Computed values

vitreous Ga2O3, reaction Ga-O + NH3 → Ga-NH2 + H-O of one molecule with one Ga-O bond, one site selected for a low-lying transition state and product, d(Ga–O) = 1.79 Å, ∠Ga–O–Ga = 103°, attacked Ga with 4 O neighbors, leaving O with 2 Ga by r²SCAN+rVV10 (remark: a learned potential made the glass; other bonds change too; the attacked bond doesn't fully break; includes a lasting rearrangement of the glass) -> ZPE correction to ΔE_rxn (relative to the separated gas molecule and glass) 0.12 eV